Computed values

| Compound | Space group | Case | Method | Remark | Result |
|---|---|---|---|---|---|
| gas-phase negative ion formation via e⁻ + FeOCl → FeO + Cl⁻ | - | - | ωB97M-V//ωB97X-D3(BJ) | not checked against measurements; the double hybrid and the other functionals disagree; a ground state's spin is unsure | thermochemical onset at 0 K 0.36 eV |
| Al₄Ca | I4/mmm | disorder due to antisite defects, long-range order parameter S = 0.00, with 1 fully ordered and 0 fully disordered | DFT-PBEsol | the lattice partly rebuilt itself on relaxing; a cell changed shape, which a film might not allow | crystallographic density Dx 2.40 g/cm^3; volumetric strain with respect to the ideal crystal with an equal number of sites (error bar of at least 0.5 percentage points) -1.2 % |
| layered hexagonal phase of AlN containing calcium at 4.17% and vanadium at 2.08% of the cation sites, constrained to stay flat | - | cell and ions relaxed to zero stress, single Al₄₅Ca₂VN₄₈ SQS cell | HSE06 on r2SCAN+rVV10 geometries | not checked against measurements | ΔEv relative to wurtzite (anion alignment) 0.70 eV; CBM relative to wurtzite CBM (aligned at the anions) -0.14 eV |
| amorphous Si₃N₄ with 4.3 NH₂ and 4.3 NH per 100 Å² of surface | - | reaction N-H* + MoCl5 → N-MoCl4* + HCl at a full inhibitor layer of butylamine (bound by BuNH2 → C4H11N*; 1.7 per nm²), less one molecule per cell,, supercell area 1.16 nm², p_gas = 10 Pa | transition-state theory on HSE06-D3(BJ)//r2SCAN+rVV10 | not checked against measurements; an unconfirmed saddle; its edge-sharing tetrahedra may be unusually reactive; one patch of a glass that a learned potential made; the slab has a lower form; with estimated vibrations | Arrhenius Ea of the reaction from the adsorbed state at 400 °C 0.28 eV; log10 of the forward rate constant from the adsorbed state (s⁻¹) at 400 °C 11.1; log10 of the reactive sticking probability at 400 °C 0.0 |
| vacuum-separated Hf₀.₅Zr₀.₅O₂ (112) slab containing 16 cation planes and constructed from the tetragonal structure (space group P42/nmc) | - | indices defined for lattice constants 3.6, 3.6, 5.2 Å, hafnium and zirconium occupying alternate planes, nothing adsorbed | r2SCAN+rVV10 | not checked against measurements; it may have no barrier to the lower form; only metastable; the k-mesh can miss a band edge | mean ionization potential (IP) of the top and bottom surfaces 6.53 eV; EA (average of both surfaces) 2.42 eV; calculated band-gap energy (counting any surface states) 4.10 eV |
| aqueous cleavage of the Si-O bond of Si(OPO(OH)2)(OSiH3)2-OSiH3 (a cluster model of SiO2) by water | - | associative pathway in pure water, 3 extra explicit H2O | ωB97M-V/SMD//B3LYP-D4 | this method missed its lab check | electronic energy of INT3 (adduct) relative to the separated reactants -28.3 kJ/mol; electronic energy ΔE of transition state 4 (Si–O bond rupture) referenced to the free reactants -21.4 kJ/mol; electronic energy of the post-reaction complex with respect to the separated reactants -60.8 kJ/mol |
| isolated neutral Nb–Hf atom pair | - | collision: head-on, energy: CM frame, electronic state: lowest found | scalar-relativistic Hartree-Fock | not checked against measurements | r_min at 300 eV 0.936 Å; r_min at 1000 eV 0.699 Å; r_min at 3000 eV 0.517 Å |
| aqueous-phase scission of the silicon–germanium bond in SiH(GeH₃)(SiH₃)-GeH₃ (a molecular model for SiGe) by the OH⁻ ion | - | 3 extra explicit H2O, [etchant] = 1 M, direct route, no adduct | ωB97M-V/SMD//B3LYP-D4 | this method missed its lab check | ΔGRC relative to isolated reactants (T = 25 °C) 28.6 kJ/mol; free energy of activation for the first step (Si–O bond formation with Si–Ge bond scission and H transfer) measured from the separated reactants at 25 °C 66.3 kJ/mol; Gibbs free energy of the intermediate (bond cleaved, new group on the central atom) relative to the separated reactants at 25 °C 22.7 kJ/mol; relative Gibbs energy of TS2 (hydrogen transfer, 25 °C, separated reactants as zero) 33.1 kJ/mol; ΔG(separated reactants → product complex) at 25 °C -44.1 kJ/mol |
| free-standing (0001) film of 4 cation layers cut from layered hexagonal (P63/mmc) AlN | - | Miller indices referred to a 3.3 × 3.3 × 4.1 Å cell, clean surface | r2SCAN+rVV10 | not checked against measurements; the k-mesh can miss a band edge | bulk-referenced electron affinity (average of the two surfaces) 0.95 eV |
| otherwise H-covered Si(110) | - | reaction Br* + H* → HBr(g) (recombinative desorption) at two bonded surface atoms (Si-Br and Ge-H), 1.25 nm² cell | transition-state theory on rev-vdW-DF2//r2SCAN+rVV10 | r2SCAN+rVV10 missed its lab check on barriers; the products lie above the transition state | log10 of k in 1/s for the activated step at a temperature of 400 °C -2.0; log10 of k in 1/s for the activated step at a temperature of 600 °C 1.6; log10 of k in 1/s for the activated step at a temperature of 800 °C 3.9; log10 of k in 1/s for the activated step at a temperature of 1000 °C 5.4 |
| CO on an otherwise clean Rh(111) surface | - | not dissociated, surface concentration 1.01E14 cm-2 | rev-vdW-DF2 | - | shortest adsorbate–surface C–Rh distance 2.08 Å |
| atomic Cl adsorbed on Co/Si-terminated CoSi(100) precovered with 20.5 Co per nm² | - | slab area 1.17 × 10⁻¹⁴ cm² per cell | RPBE//rev-vdW-DF2 | the same calculation in rev-vdW-DF2 missed its lab check on clean surfaces | energy of adsorption (negative = exothermic) -3.42 eV; shift in adsorption energy vs. the clean surface (positive if weaker) -0.41 eV |
| gas-phase reaction OCHNCO → NHCO + CO | - | - | RPBE//PBE0-D3(BJ) | not checked against measurements | heat of reaction, ΔH, at 298 K 10.3 kJ/mol |
| the reaction Ru(CH3CH)* → Ru* + CH3CH* on Ru(10-11) | - | - | harmonic transition-state theory on r2SCAN+rVV10//rev-vdW-DF2 | the same calculation in rev-vdW-DF2 missed its lab check on barriers; an earlier saddle may be higher | 200 °C forward rate constant, log10(k/s⁻¹) 10.0; 300 °C forward rate constant, log10(k/s⁻¹) 10.5; 400 °C forward rate constant, log10(k/s⁻¹) 10.9; base-10 logarithm of the per-site reverse rate constant in s⁻¹ at 300 °C and unit coverages 8.1 |
| transfer of one O atom from adsorbed CH₃NC(CH₃)(O)NCH₃ to the Ir(111) surface to leave adsorbed Me-amd | - | Me-amd: N,N'-dimethylacetamidinate | RPBE//rev-vdW-DF2 | - | forward barrier Ea,fwd, referenced to the adsorbed reactant 0.40 eV |
| amorphous indium gallium zinc oxide with an atomic ratio of In:Ga:Zn = 2:2:1 | - | O atom (bonded to 2 Ga and 1 Zn; 3.63 Å from the defect) at interstitial H (charge -1; as H on metal; nearest metals Ga at 1.6 Å, Ga at 2.4 Å, Zn at 2.5 Å, Zn at 3.0 Å and In at 3.5 Å) | DFT-r2SCAN | such values missed their lab check; a learned potential made the glass; usually not the lowest form at this charge; includes a lasting rearrangement of the glass | ¹⁷O quadrupolar coupling constant C_Q 5.04 MHz; ηQ 0.62 |